Simulation summary

SrScPd$_{2}$Al in I$\bar{4}$m2, (1 0 0)-oriented surface, 4.3 Å film; vdW-DF; density of states within about 0.2 eV of the Fermi level 0.817 states/eV per atom
Pd$_{2}$Au$_{16}$In$_{9}$ in I4mm, close pair; hybrid DFT (HSE06) (remark: doubtful: it includes the strain energy of another functional's geometry); interaction energy of the pair (negative for attraction) -0.041 eV
SnSiGe$_{2}$ in P$\bar{4}$m2, Bi substituting for Ge (BiGe) (next to 4 Si), 1 in 16; GAM; substitution energy 1.0 eV
Au$_{5}$Ag$_{4}$Ge in P4/mmm, (1 0 1)-oriented surface, 11.4 Å film; DFT-PBEsol; density of states within about 0.2 eV of the Fermi level 0.324 states/eV per atom
Zr$_{3}$FeCo$_{2}$Ga$_{3}$ in P$\bar{6}$2m; DFT-PBEsol; density of states within about 0.4 eV of the Fermi level 0.790 states/eV per atom; spin polarisation near the Fermi level -3.83 %; largest spin moment on one atom 0.716 μB; energy of mixing from ZrCoGa and ZrFeGa in the P-62m structure 2.976 meV/atom
In$_{2}$AlGa$_{3}$P$_{6}$ in Cm; DFT (r2SCAN); hole mass (harmonic mean over directions) 0.261 m_e; energy of mixing from InGa2P3 and InAl2P3 in the C2/m structure -1.820 meV/atom
MoPd$_{3}$ in R$\bar{3}$m, (11$\bar{2}$0)-oriented surface, 8.2 Å film; hybrid DFT (HSE06); density of states within about 0.2 eV of the Fermi level 0.630 states/eV per atom
BaRh$_{2}$GeP, (100)-oriented film, about 8 Å thick, with Ir for the outermost Rh; HISS; density of states within about 0.2 eV of the Fermi level 0.426 states/eV per atom
Sc$_{2}$NiAl$_{4}$Ge$_{2}$ in I4/mmm; hybrid DFT (HSE06) (remark: doubtful: it includes the strain energy of another functional's geometry); energy of formation -0.6 eV per atom
SrScAgSeTe2 in Cmcm, (010) surface, 14.1 Å film; DFT (r2SCAN); electron affinity 2.1 eV
In$_{5}$As$_{2}$Sb$_{3}$ in C2/m; MACE-MPA-0 (machine-learned potential); lowest optical phonon at the zone centre (negative if imaginary) 40.29 cm⁻¹
Ta$_{6}$Nb in R$\bar{3}$, neutral Ta antisite on the Nb site (TaNb), 35-atom cell; DFT-PBEsol; density of states within about 0.4 eV of the Fermi level 1.346 states/eV per atom
HfZrSe2Te2 in Pm, sheet, 2 layers; HSE06+D3(BJ); theoretical band gap 0.3 eV
tin sesquiselenide in Pnma, (0 1 0)-oriented surface, 8.0 Å film; DFT (r2SCAN) (remark: doubtful: the cells may differ in a second way, such as a distortion that only some of them made, so their differences needn't come from the stated change); electron affinity 3.9 eV
Ru$_{2}$Pt$_{2}$NiAl$_{5}$ in P4/mmm, neutral Ru vacancy defect (VRu), 40-atom cell, from the pure elements; DFT-PBEsol; defect formation energy 1.6 eV
NaAgC$_{2}$ in P4/mmm, (1 1 0)-oriented surface, 15.8 Å film; DFT-PBEsol; ionization potential 5.2 eV